Calculated properties

* GaN, ruthenium atom occupying a gallium lattice site (Ru_Ga), charge state +1: HSE06 (remark: from a small supercell, whose images affect the defect strongly) on-site force constant of Ru along the softest direction 19.1 eV/Å², intermediate principal value of the onsite force-constant tensor Φ_ii of the ruthenium atom 22.3 eV/Å², maximum principal value of the onsite force-constant tensor Φ_ii of the ruthenium atom 22.3 eV/Å²
* monoclinic HfO2 in P21/c, C on O's site next to C on O's site, charge +1, at a 3-fold site of O, C1 symmetry, atom: the other of the defect's two C, with 1 C and 3 Hf as neighbours: r²SCAN ω_E (stiffest axis, all other atoms clamped) 1193 cm⁻¹, Einstein wavenumber along the intermediate principal axis (all other atoms fixed) 459 cm⁻¹, ν̃_E (softest axis, all other atoms fixed) 417 cm⁻¹
* t-phase Hf0.5Zr0.5O2 (P42/nmc) with 3.12% Mg (cation-site basis) and 1.56% compensating O vacancies (O-site basis), epitaxially strained to the (111) plane of the polar phase at +2% biaxial strain, in its own lowest-energy orientation, single Zr16Hf15MgO63 SQS: GGA-PBEsol (remark: the same calculation in r2SCAN+rVV10 missed its lab check; the tetragonal cell is distorted, and is tetragonal only on average) mean static dielectric constant at fixed strain 29.4, static ε^S_33 in the film frame, fourfold axis at ~55° to the film normal 28.3, smallest principal value of ε_r^S (static) 21.5, intermediate principal static dielectric constant at constant strain 31.4, greatest principal value of the static relative permittivity tensor at zero strain change 35.4
* non-crystalline InGaZnO4 formed by cooling at 3 kelvin per picosecond, Zn atom (neighbours O at 1.94, 2.00, 2.04 and 2.14 Å; H at 1.66 Å; nearest metal Ga at 2.80 Å; 1.66 Å from the defect) at interstitial H (charge 0; as H on metal; nearest metals Zn at 1.7 Å, Ga at 2.2 Å, Ga at 2.7 Å, In at 2.9 Å and Zn at 3.2 Å): HSE06 on r2SCAN geometries (remark: a learned potential made the glass; this form is never the stable one in HSE06) integrated s spin density within the atom's PAW sphere -0.007 electrons, atomic p spin population (PAW sphere) 0.019 electrons, on-site d spin population (PAW sphere) 0.074 electrons
* amorphous SiO2 with 4.1 OH/nm², tricarbonyl(2,3-dimethylbutadiene)ruthenium adsorbed on a full inhibitor layer of trimethoxy(propyl)silane (bound by Si(nPr)(OMe)3 + H* → SiC5H13O2* + CH4O; 2.8 per nm²), less one molecule per cell,, 1.45 nm² of surface per supercell: transition-state theory on rev-vdW-DF2//r2SCAN+rVV10 (remark: not checked against measurements; one patch of a glass that a learned potential made; the slab has a lower form; with estimated vibrations) E_a(molecular desorption, 250 °C) in the Arrhenius rate law 0.75 eV, base-10 logarithm of the rate constant for desorption of the intact molecule in s⁻¹ at 150 °C 9.5, base-10 logarithm of the rate constant for desorption of the intact molecule in s⁻¹ at 250 °C 11.2, base-10 logarithm of the rate constant for desorption of the intact molecule in s⁻¹ at 350 °C 12.4
* reaction Ru(EtCp)(dmpd)* + O* → Ru(EtCp)* + CH3C(CH2)CHC(CH2)(CH3)O* on Ru(10-15), dmpd: 2,4-dimethylpentadienyl: rev-vdW-DF2 (remark: the saddle is only one stage's, and another may be higher; a lower path, on which other bonds change too, may exist; the barrier may be far too high, as the path may not begin at the reactant's lowest pose; DFT didn't follow the whole path) ruthenium-carbon distance in the activated complex (bond being broken) 2.22 Å, C-O bond length in the transition state (forming bond) 1.76 Å, magnitude of the imaginary vibrational wavenumber at the saddle point, slab kept rigid 392 cm⁻¹, q_Bader(ads) at the TS -0.97 e, ZPE correction to the forward barrier -0.07 eV
* Ga impurity at the Σ9 (221)[1-10] symmetric tilt grain boundary in face-centered cubic Al, on the Al site under the strongest compression, 1 solute/0.96 nm²: r²SCAN (remark: this method missed its lab check) energy of the segregated solute minus that of the solute on a substitutional site in bulk Al -0.02 eV
* TiO2:Sn (rutile, 1 Sn_Ti in 8 f.u.), (110) film clamped to the lattice of IrO2, space group P1, the ideal rutile cell's axes a ≤ b, single domain at 0 K and fixed strain: r2SCAN+rVV10 with PBEsol's Born charges and ε∞ (remark: this method missed its lab check; seems to include a switch that may be irreversible; the cell is polar, so this may be a frozen ferroelectric's response; r2SCAN+rVV10 missed a lab check of how strain shifts anatase's soft mode; undoped rutile TiO2 comes out much too soft) out-of-plane ΔP at 1 MV/cm (softer polarity) 31.35 μC/cm2, energy-storage density W at 1 MV/cm normal to the film in the softer sense 11.15 J/cm³
* hexagonal Pd2Si in #189, palladium antisite on the silicon site (Pd_Si), 2c sublattice of Si: r²SCAN (remark: the crystal distorts easily, so it may depend on the cell; a host atom left its site as it relaxed; may depend on the cell's size) ΔV_rel, 180-site supercell 12.4 Å3, separation between the defect atom and its nearest Si neighbour 2.51 Å, Bader charge on the Pd point-defect atom -0.33 e
* NH* adlayer on Mo–Si-terminated tetragonal MoSi2(110), slab area 1.25 × 10⁻¹⁴ cm² per cell: rev-vdW-DF2 (remark: not checked against measurements; the surface itself rearranges; may be far too high, as forms that rebuild the surface were set aside) E_f per adsorbate at 14.4 nm⁻² (average, referenced to NH3(g) and H2(g)) 0.10 eV
* W replacing Si at the Σ11 (113)[1-10] STGB in fluorite-structure CoSi2, substitutional at a Si site 1.4 Å from the GB plane, one solute per 0.94 nm²: r²SCAN (remark: not checked against measurements) E_seg relative to a substitutional site in bulk CoSi2 (negative if bound) 0.16 eV
* a regular Si-Si bond near the interface of SiO2 on Si0.5Ge0.5(001) strained to Si, 1.6 Å into the Si0.5Ge0.5 from interface 1, total charge 0, reaction: among the atoms of Si-Si + H2O, a step that breaks Si-Si and O-H and forms Si-O, Si-H and Si-O: RPBE (remark: one path at one site in one model; not checked against measurements) ΔE_rxn 0.44 eV